Calculated properties

amorphous La2Si2O7, reaction Si-O + H2S → Si-SH + H-O of one molecule with one Si-O bond, at one 1.66 Å bond picked as typical, with the attacked Si bonded to 4 O, and the leaving O to 2 Si at an angle of 118° to the bond; r²SCAN on r²SCAN+rVV10 geometries (remark: not checked against measurements; a learned potential made the glass; other bonds change too; the search is unsure in glasses with a metal); encounter complex energy relative to the infinitely separated molecule and glass 1.81 eV
vitreous TiSi2O6, reaction Si-O + NH3 → Si-NH2 + H-O of one molecule with one Si-O bond, attack on Si bonded to 4 O, cleaving one typical 1.61 Å bond to O that bridges 2 Si at 134°; r²SCAN+rVV10 (remark: not checked against measurements; a learned potential made the glass; other bonds change too; the search is unsure in glasses with a metal; counted from a lower form of the glass); encounter complex energy relative to the infinitely separated molecule and glass -1.00 eV